{"compound": "Rb2LiLa(BO3)2", "space_group": "P21/c", "system": "(001) surface, ending in BO over Rb, from the bulk band edges", "method": "DFT-r2SCAN", "electron affinity [eV]": -0.05}
{"compound": "CaAsO3", "space_group": "P-1, No. 2", "system": "(100)-oriented surface, outermost layer 2 O, subsurface O, from the bulk band edges", "method": "DFT-r2SCAN", "electron affinity [eV]": 2.03}
{"compound": "BaMoO3(SeO3)", "space_group": "P21/c", "system": "(011) surface, ending in O over half a plane of O and O, from the bulk band edges", "method": "DFT-HSE06", "electron affinity [eV]": 3.27}
{"compound": "ordered Hg0.25Cd0.75Te", "space_group": "P-43m, No. 215", "system": "(110)-oriented surface, outermost layer Cd2Te2, subsurface HgCdTe2, from the bulk band edges", "method": "r²SCAN+rVV10", "electron affinity [eV]": 4.65}
{"compound": "K(NH3)2NH2", "space_group": "C2221, No. 20", "system": "(010)-oriented surface, outermost layer 2 H, subsurface 2 N, from the bulk band edges", "method": "DFT-HSE06", "electron affinity [eV]": 0.00}
{"compound": "orthorhombic dibarium silicate", "space_group": "Pnma, No. 62", "system": "(100)-oriented surface, outermost layer Ba, subsurface 3 O, Si and BaO, from the bulk band edges", "method": "DFT-r2SCAN", "electron affinity [eV]": -0.09}
{"compound": "MnV4Se8", "space_group": "F-43m, No. 216", "system": "(111)-oriented surface, outermost layer V, subsurface 3 Se, from the bulk band edges", "method": "DFT-HSE06", "electron affinity [eV]": 3.41}
{"compound": "Sr3Cu2Sc2O5S2", "space_group": "I4/mmm", "system": "(103) surface, ending in half a plane of Sr over S, from the bulk band edges", "method": "DFT-HSE06", "electron affinity [eV]": 1.06}
{"compound": "Mg2Si5N8", "space_group": "Cc, No. 9", "system": "(001)-oriented surface, outermost layer Si, subsurface N, from the bulk band edges", "method": "DFT-r2SCAN", "electron affinity [eV]": 2.05}
{"compound": "TlGdTe2", "space_group": "R-3m", "system": "(10-17) surface, ending in half a plane of Tl over Te, from the bulk band edges", "method": "r²SCAN+rVV10", "electron affinity [eV]": 3.15}
{"compound": "Ba2CrO4", "space_group": "Pnma, No. 62", "system": "(100)-oriented surface, outermost layer Ba, subsurface 3 O, Cr and BaO, from the bulk band edges", "method": "r²SCAN+U", "electron affinity [eV]": 1.44}
{"compound": "Al2Ge2O7", "space_group": "P21/c, No. 14", "system": "(100)-oriented surface, outermost layer O, subsurface Al, from the bulk band edges", "method": "DFT-HSE06", "electron affinity [eV]": 4.42}
{"compound": "PrTeCl", "space_group": "P4/nmm", "system": "(001) surface, ending in half a plane of Cl over Pr, from the bulk band edges", "method": "DFT-HSE06", "remark": "4f levels left out", "electron affinity [eV]": 5.10}
{"compound": "SrGeTeO6", "space_group": "P312", "system": "(11-20) surface, ending in 2 O over O, from the bulk band edges", "method": "DFT-r2SCAN", "electron affinity [eV]": 4.03}
{"compound": "BaFeN2", "space_group": "Cmce, No. 64", "system": "(130)-oriented surface, outermost layer Ba, subsurface N, Fe, N and Ba, from the bulk band edges", "method": "DFT-r2SCAN", "remark": "The ionisation energy lies outside the usual range, so it may be wrong", "electron affinity [eV]": 1.14}
{"compound": "K2NiF4-type Ba2ZrO4", "system": "(001)-oriented surface, outermost layer O, subsurface Ba, from the bulk band edges", "method": "DFT-r2SCAN", "electron affinity [eV]": 0.33}
{"compound": "γ0-lithium zinc orthosilicate", "system": "(10-2)-oriented surface, outermost layer Li, subsurface O, from the bulk band edges", "method": "DFT-r2SCAN", "electron affinity [eV]": 1.57}
{"compound": "rock-salt zinc(II) oxide", "space_group": "Fm-3m, No. 225", "system": "(210)-oriented surface, outermost layer half a layer of ZnO, subsurface ZnO, from the bulk band edges", "method": "DFT-HSE06", "electron affinity [eV]": 3.30, "lab value": "ZnO (P63mc): electron affinity 4.4 eV (approximate value)"}
{"compound": "NaGdO2", "space_group": "I41/amd, No. 141", "system": "(100)-oriented surface, outermost layer NaGdO2, subsurface NaGdO2, from the bulk band edges", "method": "DFT-r2SCAN", "electron affinity [eV]": 0.14}
{"compound": "cristobalite-like germanium(IV) selenide", "space_group": "I-42d, No. 122", "system": "(112)-oriented surface, outermost layer 0.5 Se (out of 2 Se), subsurface Ge, from the bulk band edges", "method": "r²SCAN+rVV10", "electron affinity [eV]": 3.93}
{"compound": "TbCrTeO6", "space_group": "P-31c", "system": "(10-10) surface, ending in Cr (out of CrTe) over half a plane of O, half a plane of O, Te (out of CrTe) and Tb2O4, from the bulk band edges", "method": "DFT-HSE06", "remark": "4f levels left out", "electron affinity [eV]": 2.27}
{"compound": "Ag3P11", "space_group": "Cm", "system": "(20-1) surface, ending in Ag over P, from the bulk band edges", "method": "DFT-r2SCAN", "electron affinity [eV]": 4.04}
{"compound": "Zn3BeSe4", "space_group": "I-42m, No. 121", "system": "(110)-oriented surface, outermost layer ZnBeSe2, subsurface Se, from the bulk band edges", "method": "DFT-r2SCAN", "electron affinity [eV]": 3.58}
{"compound": "dizinc stannate", "space_group": "P4122, No. 91", "system": "(110)-oriented surface, outermost layer half a layer of Zn, subsurface ZnO, from the bulk band edges", "method": "DFT-r2SCAN", "electron affinity [eV]": 4.34, "lab value": "Zn2SnO4 (Fd-3m): electron affinity 4.33 eV"}